Computed values

Crystal & Symmetry & System & Method & Remark & E$_{vac}$ − E$_{F}$ [eV] \\
\hline
Ba$_{5}$Zn$_{4}$Ga(110) surface & P4/mmm & 8.5 Å slab & HSE12s & - & 2.5 \\
HfAuAg(110) surface & P4/mmm & 9.9 Å slab & vdW-DF & - & 4.2 \\
MgRu2Ge2 & I4/mmm & (100) surface, 6.3 Å film & DFT-r2SCAN & - & 4.5 \\
ScPdSi & - & (11$\bar{2}$0) thin film, around 11 Å in thickness, indices relative to the ordered structure's axes, outermost Pd exchanged for Ag & DFT-r2SCAN & - & 4.4 \\
Y3RhNi & P21/m & (010) surface, 5.9 Å film & DFT-HSE06 & - & 2.7 \\
ScZrRuGa(110) surface & P4mm & 11.5 Å slab & rev-vdW-DF2 & - & 4.3 \\
Ta2Co6B & Fm-3m & (111) surface, 8.5 Å film & DFT-r2SCAN & doubtful & 5.2 \\
ordered Mg$_{0.5}$Cd$_{0.5}$Se(11$\bar{2}$0) surface & R$\bar{3}$m & 5.9 Å slab & LAK & - & 4.8 \\
Nb$_{8}$Pd(001) surface & Fmmm & 6.9 Å slab & DFT-r2SCAN & - & 4.7 \\
Cu$_{8}$Sb & - & (110) thin film, ~11 Å thick, outermost Cu replaced by Ag & HISS & - & 4.6 \\
Sc$_{3}$Zn$_{4}$Al$_{2}$(001) surface & C2/m & 14.5 Å slab & DFT-PBEsol & - & 3.9 \\
FePtCu$_{2}$(110) surface & P4mm & 7.6 Å slab & DFT-r2SCAN & - & 4.8 \\